Simulation summary

At the GW (G0W0@r2SCAN) level, BeSb₂Si [I4̄2d] (start: r²SCAN) shows a calculated band gap of 1.13 eV.

At the DFT-r2SCAN level, Y2Mo3O12 [C2/c] shows a calculated band gap of 3.58 eV. In the lab, Y2Mo3O12 (phase not stated) shows an optical gap of 4.1 eV (undoped, sol-gel sample, absorbs water, optical absorption).

According to r2SCAN+rVV10, Ge₂MgSe₄Sn [P4̄m2] has a net magnetic moment of 0.00 μB/atom.

At the self-consistent phonons (a learned potential corrected by r2SCAN+rVV10, on DFT's structure as the potential relaxed it when warm) level, ReS₄TcTl₂ [P1] (temperature: 300) shows a lowest static frequency in the superlattice at 300 K by SCPH in a potential corrected to r2SCAN of -7 cm⁻¹, a static frequency of the softest mode that doubles the cell at 300 K by SCPH in a potential corrected to r2SCAN of -7 cm⁻¹, a static frequency of the lowest optical mode at Γ at 300 K by SCPH in a potential corrected to r2SCAN of 9 cm⁻¹, a static frequency of the lowest optical mode at Γ, if it's polar, at 300 K by SCPH in a potential corrected to r2SCAN of 9 cm⁻¹, an anharmonicity σ at 300 K by SCPH in a potential corrected to r2SCAN+rVV10 of 0.20 and a volume at 300 K by SCPH in a potential corrected to r2SCAN of 23.98 Å³ per atom.

According to r2SCAN+rVV10, AlO₆Ta₂ [P4₂/mnm] has a bulk modulus of 263 GPa.

At the DFT-r2SCAN level, Ag₃ClRu₄SeTe₈ [Pmn2₁] shows a net magnetic moment of 0.00 μB/atom.

At the r2SCAN+rVV10 level, HfNb₅ (011̄2) [P3̄m1] shows a surface energy of 2.56 J/m2.

According to isotropic Eliashberg theory in r2SCAN, P₂Rh₃SiTi₃ [P6̄2m] (spin-orbit: if heavy) has a superconducting temperature by isotropic Eliashberg theory of 5.9 K.